RPBE//r²SCAN+rVV10 gives the reaction PH3(g) → PH2* + H* (dissociative adsorption) at the two atoms of one dimer (bare Ge and bare Ge) on clean Si(001)-2×1, with its top three layers of Ge (2.36 nm² cell) (remark: not checked against measurements) an adsorption energy of the reactant before it reacts (negative values mean binding) of -0.38 eV and a reaction energy relative to the separated reactants of -0.76 eV.
r²SCAN+rVV10 predicts that the etch step (*Ge)SiH2F + H(g) → *Ge• + SiH3F(g) (H• breaking the last Si-Ge back bond, from the Si side) on Ge(111), with one H on each top Ge atom (1.25 nm² cell) (remark: not checked against measurements) has a ΔE_ads prior to reaction (< 0 when bound) of -0.06 eV, a ΔE_rxn with reactants and products at infinite separation of -1.22 eV, a ΔE_rxn from isolated reactants to adsorbed products (before desorption) of -1.43 eV and a desorption energy E_des of the volatile product of 0.21 eV.